Calculated properties

gas-phase dissociation TiCl3(hfac)⁻ → TiCl3 + hfac⁻, hfac: hexafluoroacetylacetonato / ωB97M-V//ωB97X-D3(BJ) (remark: not checked against measurements; far from the other functionals) / fragmentation energy at 0 K: 2.78 eV
a 2-atom Ir cluster on bare monoclinic WO3(001), unreacted with the surface / r2SCAN+rVV10 (remark: this method missed its lab check; an atom lies within the surface) / ΔE(upright or heaped − flat-lying): 0.50 eV
amorphous indium-zinc oxide (1:3 In:Zn), Zn atom (with a share of the trapped electrons; neighbours O at 1.92, 1.99 and 2.13 Å; nearest metal Zn at 2.39 Å; 1.83 Å from the defect) at an O vacancy with one H 3.9 Å away (charge -1; as H on metal; the missing O was bonded to 1 In and 3 Zn; the metals nearest to the vacant site are Zn at 1.5 Å, Zn at 1.7 Å, Zn at 1.8 Å, Zn at 2.6 Å and Zn at 2.9 Å) / LAK ΔSCF on r2SCAN geometries (remark: not checked against measurements; a learned potential made the glass; metals trap two of the electrons, and in HSE06 such forms are almost never as stable as charge +1; without the cell's charged background, about 0.2 eV higher per unit of positive charge) / XPS chemical shift ΔE_b of the Zn 2p level relative to its mean in the defect-free film: 0.29 eV
amorphous In-Ga-Zn oxide (In:Ga:Zn = 2:1:3), O atom (neighbours Ga at 1.79 Å (which has 4 O), In at 2.13 Å (5 O), In at 2.17 Å (4 O); 2.68 Å from the defect) at an O vacancy (charge 0; the missing O was bonded to 1 In, 2 Ga and 1 Zn; nearest metals Ga at 1.5 Å, In at 1.9 Å, Zn at 2.0 Å, Ga at 2.4 Å and In at 3.2 Å) / r2SCAN with a full core hole (remark: such values missed their lab check; a learned potential made the glass) / O K-edge absorption onset shift relative to the same atom without the defect: -0.09 eV / E_centroid(with defect) − E_centroid(without defect) for the same atom's O K-edge absorption: -0.36 eV
a single Sb adatom on bare β-Mo2N(001) / rev-vdW-DF2 / shortest adatom–Mo bond length at the global-minimum site: 2.82 Å / adatom height at the lowest-energy site, relative to the outermost atom of the clean surface: 1.66 Å / Bader charge at the most stable site: -0.35 e / Hirshfeld spin moment (absolute value) of the adsorbed atom at its global-minimum adsorption site: 0.00 Bohr magnetons
nitrogen on the oxygen site near the interface of a-HfO2 on a-In3GaZn2O8, distance to interface 1 = 0.5 Å, in a-In3GaZn2O8, nearest neighbors 1 × Ga, 1 × Hf, 1 × Zn / HSE06 (remark: one site in one model; includes a wider rearrangement of the stack; not converged with the cell's size; its depth differs with its charge; this method missed its lab check) / effective correlation energy U (negative for negative-U behavior), charge state +4: -0.55 eV / effective correlation energy U (negative for negative-U behavior), charge state +3: 0.18 eV
Ga2O3 glass, reaction Ga-O + HCl → Ga-Cl + H-O of one molecule with one Ga-O bond, at a typical 2.01 Å bond making Ga–O–Ga angles of 107° and 131°, target Ga bonded to 6 O, leaving O to 3 Ga / PBE0-D3(BJ) on r2SCAN+rVV10 geometries (remark: a learned potential made the glass) / computed band gap at Γ of the host cell before the molecule is added: 4.38 eV
hydroxylated monoclinic ZrO2(-111), with 4.5 bridging OH per nm², O atom (bonded to C and Si, and to Zr of the surface) of intact adsorbed SiMe3(OMe), coverage 0.75 per nm² / PBEsol ΔSCF on r2SCAN+rVV10 geometries (remark: its lab check passed, but had no case like this; a bond of the surface opens) / O 1s core-level binding energy (CLBE, from the surface's pre-adsorption vacuum level, aligned to one measured peak): 537.57 eV / oxygen 1s core-electron binding energy shift (ΔCEBE) from the same level in the substrate: 2.74 eV
monoclinic hafnia, Si-Si pair (SiHf–SiHf), energetically preferred configuration in each charge state / r2SCAN (remark: not checked against measurements) / (0/2−) thermodynamic transition level above the valence band edge: 4.09 eV / ∂(ε(0/-2) − E_VBM)/∂P: 28 meV/GPa / rate of change with pressure of E_C − E_T for the (0/-2) level: -23 meV/GPa
rutile SnO2 (P42/mnm), Ga on Sn's site next to N on O's site, charge -1, spin 1/2, about C2v symmetry, nucleus: Sn with 6 O at 2.04 to 2.07 Å, 4.76 Å from the atom with the most spin / r2SCAN on HSE06 geometries (remark: the isotropic part lacks core polarization) / ¹¹⁹Sn isotropic hyperfine parameter: 37.1 MHz / anisotropic ¹¹⁹Sn hyperfine coupling constant b (A∥ = a + 2b): 0.78 MHz
the gas-phase protolysis WHCp2I + HI → WCp2I2 + H2 / PW6B95-D3(BJ)//ωB97X-D3(BJ) (remark: the same calculation in ωB97M-V missed its lab check on activation energies) / enthalpy of the singlet transition state relative to the separated reactants at 298 K: 97.2 kJ/mol
low-density amorphous InGaZnO4 (5.53 g/cm³), In atom (neighbours O at 2.08, 2.16, 2.21, 2.25, 2.25 and 2.35 Å; nearest metal Ga at 3.09 Å; 4.0 Å from the defect) at an O vacancy with one H 2.1 Å away (charge 0; as H on metal; the missing O was bonded to 2 In and 1 Zn; the metals nearest to the vacant site are In at 2.1 Å, In at 2.1 Å, Zn at 2.4 Å, Zn at 3.6 Å and Zn at 3.6 Å) / LAK on r2SCAN geometries (remark: a learned potential made the glass; the structure isn't a minimum in HSE06; it may ionize in a larger cell; this form is never the stable one in HSE06) / spin-up minus spin-down s-electron count in the atomic PAW sphere: 0.002 electrons / p spin population ρ_p inside the atom's PAW sphere: -0.001 electrons / net spin of d character in the atom's projector augmented-wave sphere: 0.000 electrons
cubic Nb (niobium metal) (Im-3m), under uniaxial tension along [100], all other stress components relaxed / r2SCAN (remark: past the first instability in r2SCAN) / transverse strain perpendicular to the loading direction and to [010] at 5% tensile strain: -1.6 %
wurtzite AlN with Be on 4.17% of the cation sites and Zr on 4.17% of the cation sites, stress-free, one quasi-random Al44Be2Zr2N48 cell, uniform polarization reversal through the layered hexagonal structure / LDA (remark: the same calculation in r2SCAN+rVV10 missed its lab check; real films switch at far lower fields) / intrinsic switching field from the maximum slope of the energy path, forward: 23.5 MV/cm / homogeneous-switching coercive field from the path's steepest slope, backward: 23.8 MV/cm
substitutional Si on the Sn site in a freestanding puckered SnSe monolayer / HSE06 (remark: an unsure charge correction; such values missed their lab check) / (2+/0) thermodynamic transition level above the valence band edge: 0.35 eV / (2+/0) thermodynamic transition level below the conduction band edge: 1.25 eV / defect level ε(+2/0) with respect to the vacuum level: -4.42 eV
N absorbed interstitially beneath the Si/Ti mixed-terminated (131) surface of C54-type TiSi2, axes a < b < c, the most weakly bound atom of an adsorbed layer of 5.4 N atoms/nm² (4 per cell), with the others left on the surface, most stable site up to 2.15 Å deep / BEEF-vdW on rescaled rev-vdW-DF2 geometries (remark: the same calculation in rev-vdW-DF2 missed its lab check on pure metals; metastable, as a structure with a displaced host atom lies lower) / energy with respect to surface-adsorbed N: 1.11 eV